CeNi2P2 [I4/mmm], -0.8% biaxial strain in the (100) plane by r2SCAN-L (remark: doubtful: the average over energy may be far from the value at the Fermi level itself, and can even change the other way) → density of states within about 0.2 eV of the Fermi level 1.083 states/eV per atom
Hg3ZnS4 [Amm2], on the lattice of Hg3ZnSe4 by DFT (PBEsol) → Poisson's ratio (Hill average) 0.241, longitudinal speed of sound in a polycrystal 3.063 km/s, transverse speed of sound in a polycrystal 1.789 km/s, elastic Debye temperature 196.3 K
LiTmS2 [R-3m] by LDA (VWN) → density of states within about 0.2 eV of the Fermi level 3.481 states/eV per atom, mean Fermi velocity 0.439 10⁵ m/s, spin polarisation near the Fermi level -93.38 %, largest spin moment on one atom 1.619 μB
ZnCaSrP2 [Cmc2_1], under biaxial strain of -2% in the (001) plane by r2SCAN meta-GGA → energy relative to the unstrained cell 7.163 meV/atom, mean in-plane stress, positive in tension -2.469 GPa
FePd3Ni12 [P4/mmm] by EAM (force field) → elastic constant C44 97.12 GPa, Poisson's ratio (Hill average) 0.321, longitudinal speed of sound in a polycrystal 5.059 km/s, transverse speed of sound in a polycrystal 2.596 km/s, elastic Debye temperature 380.5 K
MoVS2Se2 [P-6m2] by r2SCAN+D3(BJ) → formation energy -0.92 eV per atom
Al3GaBP5 [R3m], under biaxial strain of -1% in the (10-10) plane by DFT (PBEsol) → calculated band gap 0.90 eV
C10H10Br4N2Zn [P2_1/c] by r2SCAN+D3(BJ) → electron effective mass 4.33 electron masses